Q: What does DFT (PBEsol) give for a film with its surfaces parallel to the (110) planes of FeCoZn (~10 Å thick, outermost Co replaced by Ni)?
A: The work function is 4.92 eV.

Q: What does WC give for a film with its surfaces parallel to the (11$\bar{2}$0) planes of LiCrSe$_2$ (parent-cubic {110} orientation, thickness of about 7 Å, with replacement of the outermost lithium by copper)?
A: The work function is 4.94 eV.

Task: estimate the hybrid DFT (HSE06) result for the (110) surface of Hf4PdCu in P4/mmm (6.7 Å film).
Answer: work function 3.85 eV

Task: estimate the DFT (PBEsol) result for the (010) surface of Nb3Mo2Ru in Cmmm (6.7 Å film).
Answer: work function 4.62 eV

Task: estimate the SOGGA result for a monoclinic HfTaNiSi$_2$(010) slab in C2/m (film thickness 3.8 Å).
Answer: work function 4.43 eV

Q: What does DFT (PBEsol) give for a rhombohedral CoAuSn$_4$(11$\bar{2}$0) slab in R$\bar{3}$m (film thickness 13.4 Å)?
A: The work function is 4.42 eV.

Q: What does DFT (r2SCAN) give for a Cu3Au-type Pt$_3$Sn(311) slab (film thickness 7.2 Å)?
A: The work function is 4.99 eV.

Q: What does hybrid DFT (HSE06) give for a tetragonal HfTa$_4$Si$_3$(101) slab in I4/mcm (film thickness 6.8 Å)?
A: The work function is 3.96 eV.

Q: What does r²SCAN+SOC give for the (100) surface of BaMgPtGe2 in I-4m2 (8.8 Å film)?
A: The work function is 3.25 eV.

Task: estimate the DFT-LDA result for a (001) film of RhPt2Bi4 (about 12 Å thick (on the ordered crystal's own axes), with Sb for the outermost Bi).
Answer: work function 4.84 eV

Task: estimate the HISS result for a tetragonal Y$_5$PdIn$_4$(110) slab in P4/mmm (film thickness 5.0 Å).
Answer: work function 3.27 eV

Task: estimate the HISS result for a hexagonal Hg(10$\bar{1}$1) slab in P6$_3$/mmc (film thickness 10.0 Å).
Answer: work function 4.20 eV
When Hg (solid, R-3m) is measured, the work function is 4.43 eV (polycrystal, 173 K).

Task: estimate the BEEF-vdW result for a rhombohedral Pt$_2$Cu$_3$Al$_2$(11$\bar{2}$0) slab in R3m (film thickness 5.5 Å).
Answer: work function 4.66 eV

Task: estimate the DFT (r2SCAN) result for the (110) surface of Ta2NbRu2Cu in P4mm (6.4 Å film).
Answer: work function 4.41 eV

Task: estimate the hybrid DFT (HSE06) result for a tetragonal BaLa$_4$(101) slab in I4/mmm (film thickness 7.3 Å).
Answer: work function 2.63 eV

Task: estimate the DFT (PBEsol) result for an orthorhombic Sr$_3$Pd$_2$As$_3$(010) slab in Cmcm (film thickness 11.2 Å).
Answer: work function 3.26 eV